Crystal  Case  Functional  Remark  Result
Cl + Pb system (two neutral atoms in free space)  lowest state found, classical two-body scattering using the repulsive portion of V(R), COM collision energy  scalar-relativistic MP2  not checked against measurements  momentum-transfer cross section at 100 eV 4.67 Å²; momentum-transfer cross section at 300 eV 2.85 Å²; momentum-transfer cross section at 1000 eV 1.53 Å²
anatase TiO<sub>2</sub> with 4 Ti replaced by Si in a supercell of 8 formula units  single SQS, zero stress, space group P2221  r2SCAN+rVV10  not checked against measurements  VBM O fraction 0.97; normalised weight w_Ti at the conduction band edge 0.98
gas-phase abstraction Ni(EtCp)2 + H → Ni(cyclo[C(CHCH3)CHCHCHCH])(EtCp) + H2  -  transition-state theory with Eckart tunneling on ωB97M-V//ωB97X-D3(BJ)  not checked against measurements  log10 k at 100 °C (high-pressure limit, k in cm³ molecule⁻¹ s⁻¹) -19.8; log10 k at 200 °C (high-pressure limit, k in cm³ molecule⁻¹ s⁻¹) -18.1; log10 k at 300 °C (high-pressure limit, k in cm³ molecule⁻¹ s⁻¹) -16.9; log10 k at 400 °C (high-pressure limit, k in cm³ molecule⁻¹ s⁻¹) -16.1
the reaction Al(C2H5)2(Cp)* → Al(C2H5)(Cp)* + C2H5* on Al-terminated RuAl(100)  -  harmonic transition-state theory on RPBE//rev-vdW-DF2  -  log10 k<sub>f</sub>(200 °C) in s⁻¹ 3.8; log10 k<sub>f</sub>(300 °C) in s⁻¹ 5.4; log10 k<sub>f</sub>(400 °C) in s⁻¹ 6.5; 300 °C reverse rate constant per site at unit coverages, log10(k/s⁻¹) 4.5; log10 of the reaction probability per incident gas molecule at 300 °C -12.7